First-principles data

Formula  Space group  System  Theory  Remark  Result  observed
fcc La  Fm-3m  -  r²SCAN  doubtful  density of states within about 0.2 eV of the Fermi level 1.907 states/eV per atom; mean Fermi velocity 3.937 10⁵ m/s  -
2H-CSi  -  under biaxial strain of -1.6% in the (11-20) plane  GGA-PBEsol  -  theoretical smallest direct gap 3.727 eV  unstrained CSi (cubic, F-43m): smallest direct gap 6.0 eV (300 K)
RuMoCSi  P3m1  -  GGA-PBEsol  -  elastic Debye temperature 448.1 K  -
rock-salt ClNa  Fm-3m  -  GGA-PBEsol  -  Poisson's ratio (Hill average) 0.254; longitudinal speed of sound in a polycrystal 4.584 km/s; transverse speed of sound in a polycrystal 2.632 km/s; elastic Debye temperature 310.6 K  Poisson's ratio 0.248 (treated as isotropic solid), longitudinal speed of sound 4.6 km/s (halite), transverse speed of sound 2.59 km/s (halite, isotropic polycrystalline average), Debye temperature 308 K (calorimetric, from low-temperature specific heat)